DFT results

DFT (r2SCAN) gives Sr$_{2}$TiIrO$_{6}$ [P4/mbm, No. 127] (remark: doubtful: the average over energy may be far from the value at the Fermi level itself, and can even change the other way) a DOS near E$_{F}$ (about ±0.4 eV) of 0.321 states/eV per atom.

HSE06@PBE gives Li$_{2}$TaSbO$_{6}$ [R3, No. 146] a theoretical bandgap of 4.7 eV.

DFT-PBEsol predicts that Cs6AuCuO2 [P-6m2] has a volume of 37 Å³ per atom.

DFT-PBEsol predicts that YGaN$_{2}$ [R$\bar{3}$m, No. 166] has a conduction-band effective mass of 0.40 m_e.

DFT (LDA) gives Co$_{2}$NiCu [P$\bar{6}$m2, No. 187] a magnetic moment per atom of 1.0 μ_B/atom.

WC predicts that ordered Nb$_{0.25}$Ta$_{0.75}$ [Cmmm, No. 65] has a lowest zone-center optical phonon frequency (negative if imaginary) of 66.36 cm^-1.

DFT-PBE gives MgTiO$_{3}$ [I4/mcm, No. 140] (at p = 6 GPa) a unit cell dimension a of 5.245 Å, a c lattice constant of 7.496 Å, a mass per unit volume of 3.870 g/cm^3, an average nearest-neighbor distance of 1.981 Å, a minimum distance from O to its nearest neighbors of 1.874 Å and a longest O bond length in the first coordination shell of 1.956 Å. As measured, MgTiO3 (hexagonal, R-3) at ambient pressure has a density of 3.85 g/cm³ (298 K).

DFT-PBE predicts that AuAg3 [Pmmn] (-2.4% uniaxial strain along [010]) has a DOS near E$_{F}$ (about ±0.2 eV) of 0.250 states/eV per atom.

hybrid DFT (HSE06) predicts that BaSr2Ti3O9 [P-3m1] has a theoretical smallest direct gap of 3.481 eV.

DFT-PBE predicts that ordered Ni$_{2}$Ge$_{0.5}$Si$_{0.5}$ [R$\bar{3}$m, No. 166] has an E$_{form}$ of -0.2 eV/atom.

MACE-MPA-0 (machine-learned potential) gives Pb$_{5}$C$_{3}$Ge$_{2}$ [R3m, No. 160] (at p = 2.5 GPa) a volume of 22 Å³ per atom.

PET-OMAD-S (machine-learned potential) gives Sr$_{2}$HfTiO$_{6}$ [P4/mmm, No. 123] ((001) plane strained biaxially by +2%) a volume of 13 Å³ per atom.